DFT results

With r2SCAN+rVV10, we obtain for triclinic C₁₁H₈Cl₂N₂OS (P1̄) a 2p orbital population per C atom (occupied states) of 2.6, a carbon 2p band centre (filled states only, valence band top at zero) of -5.03 eV, a 1s orbital population per H atom (occupied states) of 0.7, a hydrogen 1s band centre (filled states only, valence band top at zero) of -6.09 eV, a 2p orbital population per O atom (occupied states) of 4.6 and an oxygen 2p band centre (filled states only, valence band top at zero) of -3.38 eV. With DFT (r2SCAN), we obtain for rhombohedral Mn₃Sb₂ (R3̄m) a 3d orbital population per Mn atom (occupied states) of 5.7, a Mn 3d-band center vs. E_F (occupied states) of -3.12 eV, a 5s orbital population per Sb atom (occupied states) of 1.7, a Sb 5s-band center vs. E_F (occupied states) of -9.99 eV, a 5p orbital population per Sb atom (occupied states) of 3.8 and a Sb 5p-band center vs. E_F (occupied states) of -3.67 eV. Calculations on orthorhombic Cr₅Ir₆Si (Immm) with DFT (r2SCAN) yield a 3d orbital population per Cr atom (occupied states) of 4.9, a Cr 3d-band center vs. E_F (occupied states) of -2.21 eV, a 5d orbital population per Ir atom (occupied states) of 8.0, an Ir 5d-band center vs. E_F (occupied states) of -3.41 eV, a 3p orbital population per Si atom (occupied states) of 2.9 and a Si 3p-band center vs. E_F (occupied states) of -5.29 eV. Calculations on monoclinic SrPd₂Bi₃ (C2/m) with r2SCAN+rVV10 yield a 4d orbital population per Pd atom (occupied states) of 9.4, a Pd 4d-band center vs. E_F (occupied states) of -3.01 eV, a 6s orbital population per Bi atom (occupied states) of 1.8, a Bi 6s-band center vs. E_F (occupied states) of -11.05 eV, a 6p orbital population per Bi atom (occupied states) of 3.3 and a Bi 6p-band center vs. E_F (occupied states) of -3.02 eV. Calculations on cubic ScHfRhPd (F4̄3m) with DFT (r2SCAN) yield a 4d orbital population per Pd atom (occupied states) of 9.2 and a Pd 4d-band center vs. E_F (occupied states) of -4.07 eV. Calculations on monoclinic CoZnSn (P2₁/m) with DFT (r2SCAN) yield a 5p orbital population per Sn atom (occupied states) of 3.1 and a Sn 5p-band center vs. E_F (occupied states) of -3.59 eV. Calculations on monoclinic Fe₂IrI₈ (Cm) with r2SCAN+U+rVV10 yield a 3d orbital population per Fe atom (occupied states) of 6.2, an iron 3d band centre (filled states only, valence band top at zero) of -4.95 eV, a 5d orbital population per Ir atom (occupied states) of 7.8, an iridium 5d band centre (filled states only, valence band top at zero) of -2.34 eV, a 5p orbital population per I atom (occupied states) of 5.3 and an iodine 5p band centre (filled states only, valence band top at zero) of -2.26 eV. Calculations on La5Co2Cu5 (C2/m) with DFT (r2SCAN) yield a 3d orbital population per Cu atom (occupied states) of 9.7 and a Cu 3d-band center vs. E_F (occupied states) of -3.15 eV. Calculations on full-Heusler ScPd₂Pb with DFT (r2SCAN) yield a 3d orbital population per Sc atom (occupied states) of 1.7, a Sc 3d-band center vs. E_F (occupied states) of -2.48 eV, a 4d orbital population per Pd atom (occupied states) of 9.4, a Pd 4d-band center vs. E_F (occupied states) of -3.31 eV, a 6s orbital population per Pb atom (occupied states) of 1.5 and a Pb 6s-band center vs. E_F (occupied states) of -9.38 eV. With r2SCAN+rVV10, we obtain for rhombohedral TlYGa₂I₆ (R3) a 6s orbital population per Tl atom (occupied states) of 2.0, a thallium 6s band centre (filled states only, valence band top at zero) of -4.92 eV, a 6p orbital population per Tl atom (occupied states) of 0.9, a 4d orbital population per Y atom (occupied states) of 1.8, a 4s orbital population per Ga atom (occupied states) of 1.9 and a gallium 4s band centre (filled states only, valence band top at zero) of -3.82 eV. With DFT (r2SCAN), we obtain for Cu2NiPS4 (I-4) a 3d orbital population per Cu atom (occupied states) of 9.7, a copper 3d band centre (filled states only, valence band top at zero) of -2.59 eV, a 3d orbital population per Ni atom (occupied states) of 8.8, a nickel 3d band centre (filled states only, valence band top at zero) of -1.94 eV, a 3p orbital population per P atom (occupied states) of 2.9 and a 3p orbital population per S atom (occupied states) of 4.6. With DFT (r2SCAN), we obtain for monoclinic La₂O₂(O₂) (C2/m) a 5d orbital population per La atom (occupied states) of 1.1, a lanthanum 5d band centre (filled states only, valence band top at zero) of -2.27 eV, a 4f orbital population per La atom (occupied states) of 0.2, a lanthanum 4f band centre (filled states only, valence band top at zero) of -1.33 eV, a 2p orbital population per O atom (occupied states) of 4.5 and an oxygen 2p band centre (filled states only, valence band top at zero) of -2.16 eV. With DFT (r2SCAN), we obtain for rhombohedral yttrium(III) formate (R3m) a 4d orbital population per Y atom (occupied states) of 1.1, an yttrium 4d band centre (filled states only, valence band top at zero) of -3.92 eV, a 1s orbital population per H atom (occupied states) of 0.8, a hydrogen 1s band centre (filled states only, valence band top at zero) of -5.62 eV, a 2p orbital population per C atom (occupied states) of 2.0 and a carbon 2p band centre (filled states only, valence band top at zero) of -5.87 eV. Calculations on orthorhombic Tl₃NbO₄ (Imm2) with DFT (r2SCAN) yield a 6s orbital population per Tl atom (occupied states) of 1.7, a thallium 6s band centre (filled states only, valence band top at zero) of -3.23 eV, a 6p orbital population per Tl atom (occupied states) of 0.7, a thallium 6p band centre (filled states only, valence band top at zero) of -2.70 eV, a 4d orbital population per Nb atom (occupied states) of 2.7 and a niobium 4d band centre (filled states only, valence band top at zero) of -3.41 eV. Calculations on tetragonal CeRhGe₃ (I4mm) with DFT (r2SCAN) yield a 5d orbital population per Ce atom (occupied states) of 2.1, a Ce 5d-band center vs. E_F (occupied states) of -3.15 eV, a 4f orbital population per Ce atom (occupied states) of 1.2, a Ce 4f-band center vs. E_F (occupied states) of -0.52 eV, a 4d orbital population per Rh atom (occupied states) of 8.4 and a Rh 4d-band center vs. E_F (occupied states) of -3.24 eV. Calculations on YWO4 (Cmmm) with r2SCAN+U yield a 4d orbital population per Y atom (occupied states) of 1.1, an yttrium 4d band centre (filled states only, valence band top at zero) of -4.22 eV, a 5d orbital population per W atom (occupied states) of 3.2, a tungsten 5d band centre (filled states only, valence band top at zero) of -4.43 eV, a 2p orbital population per O atom (occupied states) of 4.9 and an oxygen 2p band centre (filled states only, valence band top at zero) of -3.58 eV. Calculations on orthorhombic Ta₅Nb (Cmmm) with DFT (r2SCAN) yield a 5d orbital population per Ta atom (occupied states) of 4.0, a Ta 5d-band center vs. E_F (occupied states) of -1.69 eV, a 4d orbital population per Nb atom (occupied states) of 4.3 and a Nb 4d-band center vs. E_F (occupied states) of -1.70 eV. Calculations on monoclinic MoCoP (P2₁/m) with DFT (r2SCAN) yield a 4d orbital population per Mo atom (occupied states) of 5.5, a Mo 4d-band center vs. E_F (occupied states) of -3.13 eV, a 3d orbital population per Co atom (occupied states) of 7.9, a Co 3d-band center vs. E_F (occupied states) of -2.38 eV, a 3p orbital population per P atom (occupied states) of 3.5 and a P 3p-band center vs. E_F (occupied states) of -5.81 eV. With DFT (r2SCAN), we obtain for orthorhombic Ca₄Pd (Ibam) a 4d orbital population per Pd atom (occupied states) of 9.7 and a Pd 4d-band center vs. E_F (occupied states) of -3.11 eV. With r2SCAN+U, we obtain for hexagonal ordered CeI₁.₅Cl₁.₅ (P6̄) a 5d orbital population per Ce atom (occupied states) of 1.6, a 4f orbital population per Ce atom (occupied states) of 1.2, a cerium 4f band centre (filled states only, valence band top at zero) of -0.23 eV, a 5p orbital population per I atom (occupied states) of 5.2, an iodine 5p band centre (filled states only, valence band top at zero) of -1.49 eV and a 3p orbital population per Cl atom (occupied states) of 5.4. Calculations on triclinic RbTl₂TiI₆ (P1) with r2SCAN+U+rVV10 yield a 4p orbital population per Rb atom (occupied states) of 6.0, a rubidium 4p band centre (filled states only, valence band top at zero) of -10.39 eV, a 6s orbital population per Tl atom (occupied states) of 2.0, a thallium 6s band centre (filled states only, valence band top at zero) of -4.18 eV, a 6p orbital population per Tl atom (occupied states) of 0.9 and a 3d orbital population per Ti atom (occupied states) of 2.5. With r2SCAN+rVV10, we obtain for C10H10N2O6 (P21/c) a 2p orbital population per N atom (occupied states) of 3.6 and a nitrogen 2p band centre (filled states only, valence band top at zero) of -5.65 eV. Calculations on La4CoAu3 (P4/mmm) with DFT (r2SCAN) yield a 5d orbital population per Au atom (occupied states) of 9.6 and an Au 5d-band center vs. E_F (occupied states) of -4.90 eV. Calculations on rhombohedral bismuth nickel manganese oxide (R3) with r2SCAN+U yield a 6s orbital population per Bi atom (occupied states) of 1.8, a bismuth 6s band centre (filled states only, valence band top at zero) of -8.52 eV, a 6p orbital population per Bi atom (occupied states) of 1.3, a bismuth 6p band centre (filled states only, valence band top at zero) of -3.86 eV, a 3d orbital population per Ni atom (occupied states) of 8.2 and a nickel 3d band centre (filled states only, valence band top at zero) of -3.08 eV.